First-principles data

Compound & Space group & Functional & Result \\
\hline
Sc3Al & #194 & DFT (r2SCAN) & average QTAIM charge of Al -2.43 e \\
Zr4BN & #74 & DFT (r2SCAN) & average QTAIM charge of Zr 1.09 e; average QTAIM charge of B -2.35 e; average QTAIM charge of N -1.99 e \\
Ba2Zn2Sn & #65 & DFT (r2SCAN) & average QTAIM charge of Ba 1.15 e; average QTAIM charge of Zn -0.51 e; average QTAIM charge of Sn -1.26 e \\
Rb3MgGe2Br9 & #164 & r2SCAN+rVV10 & average QTAIM charge of Rb 0.88 e; average QTAIM charge of Mg 1.71 e; average QTAIM charge of Ge 1.03 e; average QTAIM charge of Br -0.71 e \\
Sc2MnPd9 & #123 & DFT (r2SCAN) & average QTAIM charge of Sc 1.66 e; average QTAIM charge of Mn 0.96 e; average QTAIM charge of Pd -0.48 e \\
CuMg9O10 & C2/m & DFT (r2SCAN) & average QTAIM charge of Cu 1.15 e; average QTAIM charge of Mg 1.74 e; average QTAIM charge of O -1.68 e \\
Mg2Cu5Zn5 & Pmmm & DFT (r2SCAN) & average QTAIM charge of Mg 1.58 e; average QTAIM charge of Cu -0.51 e; average QTAIM charge of Zn -0.13 e \\
MgZrPt & #62 & DFT (r2SCAN) & average QTAIM charge of Mg 1.50 e; average QTAIM charge of Zr 1.54 e; average QTAIM charge of Pt -3.04 e \\
Sm7VO4Se8 & #55 & DFT (r2SCAN) & average QTAIM charge of Sm 2.00 e; average QTAIM charge of V 1.62 e; average QTAIM charge of O -1.37 e; average QTAIM charge of Se -1.26 e \\
KIrZnH6 & #149 & DFT (r2SCAN) & average QTAIM charge of K 0.84 e; average QTAIM charge of Ir 0.16 e; average QTAIM charge of Zn 0.94 e; average QTAIM charge of H -0.32 e \\
Y2BiAs & #194 & r2SCAN+rVV10 & average QTAIM charge of Y 1.75 e; average QTAIM charge of Bi -1.60 e; average QTAIM charge of As -1.90 e \\
Ca4YPt5 & #123 & DFT (r2SCAN) & average QTAIM charge of Ca 1.37 e; average QTAIM charge of Y 1.77 e; average QTAIM charge of Pt -1.45 e \\
TiTa2Nb & #225 & DFT (r2SCAN) & average QTAIM charge of Ti 0.99 e; average QTAIM charge of Ta -0.42 e; average QTAIM charge of Nb -0.16 e \\
Ni3Zn2Al & #164 & DFT (r2SCAN) & average QTAIM charge of Ni -0.74 e; average QTAIM charge of Zn 0.21 e; average QTAIM charge of Al 1.81 e \\
Y2Pt5Cu2Ga & #127 & DFT (r2SCAN) & average QTAIM charge of Y 1.85 e; average QTAIM charge of Pt -0.87 e; average QTAIM charge of Cu 0.04 e; average QTAIM charge of Ga 0.60 e \\
Sr3Au4Ge4 & Immm & DFT (r2SCAN) & average QTAIM charge of Sr 1.44 e; average QTAIM charge of Au -0.87 e; average QTAIM charge of Ge -0.21 e \\